First-principles data

transition-state theory on r2SCAN+rVV10 with RPBE's prefactor predicts that a single Sb adatom at a type-A step edge (square microfacet) of Ni(111) (remark: this method missed its lab check on barriers) has a rate per path of descending the step by a hop (25 °C) of 340 s⁻¹, a rate per path of descending the step by a hop (100 °C) of 29000 s⁻¹, a rate per path of descending the step by a hop (250 °C) of 4.7e+06 s⁻¹ and a rate per path of descending the step by a hop (400 °C) of 7.9e+07 s⁻¹.